Computed values

r²SCAN gives the (010) surface of HfZr2TiO8 [Cmmm] (6.8 Å film) an ionization energy of 7.65 eV.
HSE06@PBE predicts that the (11-20) facet of wurtzite BeO [P6₃mc] (10.8 Å film) has an ionization energy of 8.67 eV.
GGA-PBE predicts that the (11-20) facet of ScAlO₃ [R3c] (10.1 Å film) has an ionization energy of 6.76 eV.
rev-vdW-DF2 predicts that an atomically thin sheet of SnCdSSe [R3m] (2 layers) (remark: doubtful) has an ionization energy of 5.22 eV.
HSE06@PBE gives the (001) facet of Ge [Cmcm] (13.2 Å film, hydrogen-capped) an ionization energy of 4.50 eV.
GGA-PBEsol predicts that the (110) facet of chalcopyrite AgInTe₂ (7.0 Å film) has an ionization energy of 5.28 eV.
PBE+D3 predicts that an atomically thin sheet of AlSe has an ionization energy of 5.73 eV.
GGA-PBEsol predicts that a (110) slab of ZnS (about 10 Å thick) has an ionization energy of 6.01 eV.
GGA-PBEsol gives the (11-20) facet of ferroelectric LiTaO₃ [R3c] (5.1 Å film) an ionization energy of 6.36 eV.
r²SCAN+rVV10 gives an atomically thin sheet of TiSnS₄ [Cm] (1 layer) an ionization energy of 6.65 eV.
GGA-PBE predicts that the (11-20) surface of Cs2NaBr3 [P-3m1] (7.1 Å film) has an ionization energy of 5.27 eV.
GGA-PBE predicts that the (10-10) facet of 4H-SiC (10.7 Å film, hydrogen-capped) has an ionization energy of 4.99 eV.
optB88-vdW predicts that the (110) facet of Ba₂Te₃ [I4₁md] (9.4 Å film) has an ionization energy of 4.62 eV.
LDA predicts that antimony on the germanium site (SbGe) in a sheet of GeTiO₃ (16.7% Sb) (remark: doubtful) has an ionization energy of 3.77 eV.
GGA-PBEsol gives a (100) slab of NaZnSb (about 9 Å thick, with Sn for the outermost Zn) an ionization energy of 3.75 eV.
vdW-DF-cx predicts that an atomically thin sheet of W₂MoS₆ [Cm] (2 layers) (remark: doubtful) has an ionization energy of 5.46 eV.
HSE06@PBE predicts that the (110) facet of SnSiO₄ [C222₁] (5.1 Å film) has an ionization energy of 9.56 eV.
PBE+D3 predicts that the (11-20) facet of Mg₂ZnO₃ [P-3m1] (9.0 Å film) has an ionization energy of 4.69 eV.
GGA-PBE gives the (11-20) facet of In₃Ga₂P₄As [R3m] (6.2 Å film) an ionization energy of 5.22 eV.
GGA-PBE predicts that the (100) surface of Zn3O2S [Imm2] (7.0 Å film) has an ionization energy of 6.06 eV.
GGA-PBEsol gives the (100) facet of Rb₂SiBrI₅ [I4mm] (11.8 Å film) an ionization energy of 5.56 eV.
LDA predicts that the (001) facet of B1 RbCl (16.4 Å film) has an ionization energy of 6.27 eV.
GGA-PBEsol predicts that the (11-20) facet of ZnGaPS [R3m] (5.7 Å film) has an ionization energy of 5.69 eV.
HSE06@PBE predicts that the (10-10) facet of Cs₂ZrF₆ [P-3m1] (10.7 Å film) has an ionization energy of 9.03 eV.
LAK predicts that the (010) facet of MgSn₂O₃ [P2₁/m] (8.0 Å film) has an ionization energy of 4.83 eV.
GGA-PBEsol predicts that the (10-10) surface of MgZnO2 [R-3m] (3.5 Å film) has an ionization energy of 5.47 eV.
GGA-PBE predicts that the (010) facet of Ge₂BiSbTe₅ [Cm] (12.3 Å film) has an ionization energy of 4.60 eV.
r²SCAN gives the (110) surface of zinc-blende CdSe [F-43m] (13.1 Å film) an ionization energy of 6.00 eV. As measured, CdSe (wurtzite, P63mc) has an ionisation energy of 6.62 eV ((110) face, photothreshold).
r²SCAN gives the (001) facet of GeSiO₄ [P2₁/c] (9.4 Å film) an ionization energy of 7.56 eV.
LDA gives the (110) facet of orthorhombic tridymite (SiO₂) [C222₁] (4.4 Å film) an ionization energy of 8.35 eV. In the lab, SiO2 (amorphous) shows an ionisation energy of 9.4 eV.
GGA-PBEsol predicts that the (010) surface of HfO2 [P21212] (10.3 Å film) has an ionization energy of 4.23 eV.
GGA-PBEsol gives the (10-11) facet of SiSn [R-3m] (3.6 Å film, hydrogen-capped) an ionization energy of 5.18 eV.